Crystal & System & Method & Remark & Result \\
\hline
adsorbed CN on the (110) surface of molybdenum & 1.12 nm² cell & optB88-vdW//rev-vdW-DF2 & the surface itself rearranges; a forced packing, past saturation & E$_{f}$/adsorbate (mean) at 8.0 per nm², gas references CH$_{4}$, NH$_{3}$ and H$_{2}$ 1.15 eV \\
layer of atomically adsorbed hydrogen on the (110) face of tetragonal MoSi$_{2}$ terminated by molybdenum and silicon & 1.25 nm² cell & optB88-vdW//rev-vdW-DF2 & not checked against measurements & adsorbate formation energy averaged over the layer, 0.8 nm⁻², with the chemical potential set by H$_{2}$(g) -0.22 eV; adsorbate formation energy averaged over the layer, 2.4 nm⁻², with the chemical potential set by H$_{2}$(g) -0.21 eV; adsorbate formation energy averaged over the layer, 5.6 nm⁻², with the chemical potential set by H$_{2}$(g) -0.23 eV; adsorbate formation energy averaged over the layer, 8.0 nm⁻², with the chemical potential set by H$_{2}$(g) -0.24 eV; adsorbate formation energy averaged over the layer, 11.2 nm⁻², with the chemical potential set by H$_{2}$(g) -0.22 eV; adsorbate formation energy averaged over the layer, 13.6 nm⁻², with the chemical potential set by H$_{2}$(g) -0.19 eV \\
cyclopentadienyl overlayer on NbSi$_{2}$(10$\bar{1}$2) (Si-terminated) & 2.05 nm² cell & rev-vdW-DF2 & not checked against measurements & E$_{form}$ per adsorbate (mean, 3.9 nm⁻², reference states CH$_{4}$(g), H$_{2}$(g)) 5.48 eV; E$_{form}$ per adsorbate (mean, 4.4 nm⁻², reference states CH$_{4}$(g), H$_{2}$(g)) 5.67 eV; E$_{form}$ per adsorbate (mean, 5.9 nm⁻², reference states CH$_{4}$(g), H$_{2}$(g)) 6.09 eV \\
C adlayer on the Si-terminated Mo$_{5}$Si$_{3}$(110) surface & 1.01 nm² cell & RPBE//rev-vdW-DF2 & not checked against measurements; the surface itself rearranges; lies above a mixture of thinner and denser layers in rev-vdW-DF2 & E$_{form}$ per adsorbate (mean, 6.0 nm⁻², reference states CH$_{4}$(g), H$_{2}$(g)) 2.65 eV \\
ethylcyclopentadienyl (EtCp) adlayer on Rh(211) & 1.07 nm² cell & rev-vdW-DF2 & not checked against measurements & E$_{form}$ per adsorbate (mean, 0.9 nm⁻², reference states CH$_{4}$(g), H$_{2}$(g)) 4.40 eV; E$_{form}$ per adsorbate (mean, 1.9 nm⁻², reference states CH$_{4}$(g), H$_{2}$(g)) 4.46 eV; E$_{form}$ per adsorbate (mean, 2.8 nm⁻², reference states CH$_{4}$(g), H$_{2}$(g)) 4.80 eV; E$_{form}$ per adsorbate (mean, 3.7 nm⁻², reference states CH$_{4}$(g), H$_{2}$(g)) 5.44 eV \\
N/W(110) adlayer system with atomic N & 1.14 nm² cell & rev-vdW-DF2 & the surface itself rearranges; a forced packing, past saturation & adsorbate formation energy averaged over the layer, 16.7 nm⁻², with the chemical potential set by N$_{2}$(g) -0.93 eV \\
Cl/Ru(0001) adlayer system with atomic Cl & 1.02 nm² cell & optB88-vdW//rev-vdW-DF2 & - & adsorbate formation energy averaged over the layer, 8.8 nm⁻², with the chemical potential set by Cl$_{2}$(g) -2.19 eV; adsorbate formation energy averaged over the layer, 10.8 nm⁻², with the chemical potential set by Cl$_{2}$(g) -1.92 eV; adsorbate formation energy averaged over the layer, 11.8 nm⁻², with the chemical potential set by Cl$_{2}$(g) -1.83 eV \\
an adlayer of SiF on Si/Ti-terminated C54-TiSi2(131) (axes a < b < c) & 1.11 nm² cell & RPBE//rev-vdW-DF2 & not checked against measurements & E$_{f}$/adsorbate (mean) at 3.6 per nm², gas references HF, SiH$_{4}$ and H$_{2}$ -1.42 eV; E$_{f}$/adsorbate (mean) at 5.4 per nm², gas references HF, SiH$_{4}$ and H$_{2}$ -1.35 eV; E$_{f}$/adsorbate (mean) at 7.2 per nm², gas references HF, SiH$_{4}$ and H$_{2}$ -1.19 eV; E$_{f}$/adsorbate (mean) at 9.0 per nm², gas references HF, SiH$_{4}$ and H$_{2}$ -1.10 eV; E$_{f}$/adsorbate (mean) at 10.9 per nm², gas references HF, SiH$_{4}$ and H$_{2}$ -0.94 eV; E$_{f}$/adsorbate (mean) at 12.7 per nm², gas references HF, SiH$_{4}$ and H$_{2}$ -0.77 eV \\
adsorbed SiF on the (211) surface of iridium & 1.09 nm² cell & RPBE//rev-vdW-DF2 & - & E$_{f}$/adsorbate (mean) at 11.0 per nm², gas references HF, SiH$_{4}$ and H$_{2}$ -2.35 eV \\
an adlayer of OH on Ni/Si-terminated NiSi(010) (axes b < a < c) & 1.16 nm² cell & rev-vdW-DF2 & not checked against measurements; at best metastable in rev-vdW-DF2; lies above a mixture of thinner and denser layers in rev-vdW-DF2 & E$_{form}$ per adsorbate (mean, 7.8 nm⁻², reference states H$_{2}$O(g), H$_{2}$(g)) -1.22 eV \\
an adlayer of CN on Si-terminated HfSi(210) (axes b < c < a) & 1.07 nm² cell & r²SCAN+rVV10//rev-vdW-DF2 & not checked against measurements; the surface itself rearranges; at best metastable in rev-vdW-DF2; may be far too high, as forms that rebuild the surface were set aside & E$_{f}$/adsorbate (mean) at 11.2 per nm², gas references CH$_{4}$, NH$_{3}$ and H$_{2}$ 3.08 eV \\
CoSi$_{2}$(110) with a mixed Co/Si surface termination, covered by an acac adlayer & 1.62 nm² cell, acac: acetylacetonate & RPBE//rev-vdW-DF2 & not checked against measurements; the surface itself rearranges & E$_{f}$/adsorbate (mean) at 4.9 per nm², gas references CH$_{4}$, H$_{2}$O and H$_{2}$ 7.52 eV \\
an adlayer of EtCp on Al-terminated RuAl(100) & 1.61 nm² cell & r²SCAN+rVV10//rev-vdW-DF2 & not checked against measurements & E$_{form}$ per adsorbate (mean, 0.6 nm⁻², reference states CH$_{4}$(g), H$_{2}$(g)) 6.75 eV; E$_{form}$ per adsorbate (mean, 1.2 nm⁻², reference states CH$_{4}$(g), H$_{2}$(g)) 6.72 eV; E$_{form}$ per adsorbate (mean, 1.9 nm⁻², reference states CH$_{4}$(g), H$_{2}$(g)) 6.70 eV; E$_{form}$ per adsorbate (mean, 2.5 nm⁻², reference states CH$_{4}$(g), H$_{2}$(g)) 6.69 eV; E$_{form}$ per adsorbate (mean, 3.1 nm⁻², reference states CH$_{4}$(g), H$_{2}$(g)) 6.91 eV; E$_{form}$ per adsorbate (mean, 4.3 nm⁻², reference states CH$_{4}$(g), H$_{2}$(g)) 7.40 eV \\
an adlayer of Cp on Si-terminated tetragonal WSi2(112) & 1.24 nm² cell & RPBE//rev-vdW-DF2 & not checked against measurements; the surface itself rearranges; a forced packing, past saturation & E$_{form}$ per adsorbate (mean, 5.6 nm⁻², reference states CH$_{4}$(g), H$_{2}$(g)) 7.51 eV; E$_{form}$ per adsorbate (mean, 6.4 nm⁻², reference states CH$_{4}$(g), H$_{2}$(g)) 8.22 eV \\
NiAl(110) with a mixed Al/Ni surface termination, covered by an acac adlayer & 1.64 nm² cell, acac: acetylacetonate & r²SCAN+rVV10//rev-vdW-DF2 & not checked against measurements & E$_{f}$/adsorbate (mean) at 0.6 per nm², gas references CH$_{4}$, H$_{2}$O and H$_{2}$ 4.47 eV; E$_{f}$/adsorbate (mean) at 1.2 per nm², gas references CH$_{4}$, H$_{2}$O and H$_{2}$ 4.58 eV; E$_{f}$/adsorbate (mean) at 1.8 per nm², gas references CH$_{4}$, H$_{2}$O and H$_{2}$ 4.57 eV; E$_{f}$/adsorbate (mean) at 2.4 per nm², gas references CH$_{4}$, H$_{2}$O and H$_{2}$ 4.58 eV; E$_{f}$/adsorbate (mean) at 3.0 per nm², gas references CH$_{4}$, H$_{2}$O and H$_{2}$ 4.69 eV; E$_{f}$/adsorbate (mean) at 3.7 per nm², gas references CH$_{4}$, H$_{2}$O and H$_{2}$ 4.96 eV \\
an adlayer of atomic P on Ru/Si-terminated CsCl-type RuSi(110) & 0.97 nm² cell & r²SCAN+rVV10//rev-vdW-DF2 & not checked against measurements; lies above a mixture of thinner and denser layers in rev-vdW-DF2 & E$_{form}$ per adsorbate (mean, 12.3 nm⁻², reference states PH$_{3}$(g), H$_{2}$(g)) -0.53 eV \\
Ti/TiSi(210) (atomic adlayer, Si-terminated substrate, b < c < a) & 0.97 nm² cell & rev-vdW-DF2 & not checked against measurements; lies above a mixture of thinner and denser layers in rev-vdW-DF2; the program warned about an electronic state & mean formation energy per adsorbate at 6.2 per nm², against Ti(s) 0.62 eV; mean formation energy per adsorbate at 8.2 per nm², against Ti(s) 0.47 eV; mean formation energy per adsorbate at 10.3 per nm², against Ti(s) 0.39 eV; mean formation energy per adsorbate at 12.3 per nm², against Ti(s) 0.28 eV \\
an adlayer of Cp on Al-terminated Al3Ti(110) & 1.4 nm² cell & optB88-vdW//rev-vdW-DF2 & not checked against measurements & E$_{form}$ per adsorbate (mean, 0.7 nm⁻², reference states CH$_{4}$(g), H$_{2}$(g)) 5.11 eV; E$_{form}$ per adsorbate (mean, 1.4 nm⁻², reference states CH$_{4}$(g), H$_{2}$(g)) 5.09 eV; E$_{form}$ per adsorbate (mean, 2.1 nm⁻², reference states CH$_{4}$(g), H$_{2}$(g)) 5.12 eV; E$_{form}$ per adsorbate (mean, 2.9 nm⁻², reference states CH$_{4}$(g), H$_{2}$(g)) 5.19 eV; E$_{form}$ per adsorbate (mean, 3.6 nm⁻², reference states CH$_{4}$(g), H$_{2}$(g)) 5.29 eV; E$_{form}$ per adsorbate (mean, 4.3 nm⁻², reference states CH$_{4}$(g), H$_{2}$(g)) 5.37 eV \\
adlayer of acac on Si-terminated PtSi(011) (axes b < a < c) & 1.58 nm² cell, acac: acetylacetonate & RPBE//rev-vdW-DF2 & not checked against measurements; the surface itself rearranges; a forced packing, past saturation & E$_{f}$/adsorbate (mean) at 5.1 per nm², gas references CH$_{4}$, H$_{2}$O and H$_{2}$ 6.75 eV \\
adsorbed CN on the Ni-terminated (100) surface of δ-Ni$_{2}$Si (axis setting b < a < c) & 1.05 nm² cell & optB88-vdW//rev-vdW-DF2 & not checked against measurements & E$_{f}$/adsorbate (mean) at 1.0 per nm², gas references CH$_{4}$, NH$_{3}$ and H$_{2}$ 1.88 eV; E$_{f}$/adsorbate (mean) at 1.9 per nm², gas references CH$_{4}$, NH$_{3}$ and H$_{2}$ 1.92 eV; E$_{f}$/adsorbate (mean) at 2.9 per nm², gas references CH$_{4}$, NH$_{3}$ and H$_{2}$ 2.17 eV; E$_{f}$/adsorbate (mean) at 3.8 per nm², gas references CH$_{4}$, NH$_{3}$ and H$_{2}$ 2.30 eV; E$_{f}$/adsorbate (mean) at 4.8 per nm², gas references CH$_{4}$, NH$_{3}$ and H$_{2}$ 2.36 eV; E$_{f}$/adsorbate (mean) at 5.7 per nm², gas references CH$_{4}$, NH$_{3}$ and H$_{2}$ 2.43 eV \\
N,N'-dimethylacetamidinate (Me-amd) adlayer on Al/Rh-terminated RhAl(110) & 1.77 nm² cell, Me-amd: N,N'-dimethylacetamidinate & rev-vdW-DF2 & not checked against measurements; a forced packing, past saturation & E$_{f}$/adsorbate (mean) at 4.5 per nm², gas references CH$_{4}$, NH$_{3}$ and H$_{2}$ 4.27 eV \\
adlayer of RhCp on Si-terminated MnP-type RhSi(011) (axes b < a < c) & 1.58 nm² cell & r²SCAN+rVV10//rev-vdW-DF2 & not checked against measurements & average formation energy per adsorbate at a coverage of 0.6 nm⁻², relative to bulk Rh and gas-phase CH$_{4}$ and H$_{2}$ 4.95 eV; average formation energy per adsorbate at a coverage of 1.3 nm⁻², relative to bulk Rh and gas-phase CH$_{4}$ and H$_{2}$ 4.96 eV; average formation energy per adsorbate at a coverage of 1.9 nm⁻², relative to bulk Rh and gas-phase CH$_{4}$ and H$_{2}$ 4.95 eV; average formation energy per adsorbate at a coverage of 2.5 nm⁻², relative to bulk Rh and gas-phase CH$_{4}$ and H$_{2}$ 4.93 eV; average formation energy per adsorbate at a coverage of 3.2 nm⁻², relative to bulk Rh and gas-phase CH$_{4}$ and H$_{2}$ 5.19 eV; average formation energy per adsorbate at a coverage of 3.8 nm⁻², relative to bulk Rh and gas-phase CH$_{4}$ and H$_{2}$ 5.48 eV \\
an adlayer of CN on Pt(111) & 1.29 nm² cell & optB88-vdW//rev-vdW-DF2 & - & E$_{f}$/adsorbate (mean) at 10.9 per nm², gas references CH$_{4}$, NH$_{3}$ and H$_{2}$ 3.18 eV; E$_{f}$/adsorbate (mean) at 14.8 per nm², gas references CH$_{4}$, NH$_{3}$ and H$_{2}$ 3.59 eV \\
H adlayer on the mixed N/Ti-terminated TiN(100) surface & 1.07 nm² cell & optB88-vdW//rev-vdW-DF2 & not checked against measurements; at best metastable in rev-vdW-DF2 & adsorbate formation energy averaged over the layer, 13.0 nm⁻², with the chemical potential set by H$_{2}$(g) 0.41 eV; adsorbate formation energy averaged over the layer, 20.5 nm⁻², with the chemical potential set by H$_{2}$(g) 0.50 eV; adsorbate formation energy averaged over the layer, 22.4 nm⁻², with the chemical potential set by H$_{2}$(g) 0.50 eV \\
F adlayer on the Al-terminated Al$_{3}$Ta(110) surface & 1.4 nm² cell & rev-vdW-DF2 & not checked against measurements; the surface itself rearranges; may be far too high, as forms that rebuild the surface were set aside & adsorbate formation energy averaged over the layer, 15.1 nm⁻², with the chemical potential set by F$_{2}$(g) -4.34 eV; adsorbate formation energy averaged over the layer, 18.6 nm⁻², with the chemical potential set by F$_{2}$(g) -4.25 eV; adsorbate formation energy averaged over the layer, 20.1 nm⁻², with the chemical potential set by F$_{2}$(g) -4.22 eV \\
CH$_{3}$O on Al$_{3}$Sc(111) with mixed Al/Sc termination & 1.16 nm² cell & rev-vdW-DF2 & not checked against measurements; the surface itself rearranges; at best metastable in rev-vdW-DF2 & E$_{f}$/adsorbate (mean) at 11.2 per nm², gas references CH$_{4}$, H$_{2}$O and H$_{2}$ 0.00 eV \\
I/Ni(111) adlayer system with atomic I & 0.85 nm² cell & RPBE//rev-vdW-DF2 & not checked against measurements & adsorbate formation energy averaged over the layer, 8.3 nm⁻², with the chemical potential set by I2(g) -0.78 eV \\
adsorbed NH on the (111) surface of copper & 0.9 nm² cell & r²SCAN+rVV10//rev-vdW-DF2 & - & E$_{form}$ per adsorbate (mean, 1.1 nm⁻², reference states NH$_{3}$(g), H$_{2}$(g)) 0.55 eV; E$_{form}$ per adsorbate (mean, 4.4 nm⁻², reference states NH$_{3}$(g), H$_{2}$(g)) 0.54 eV \\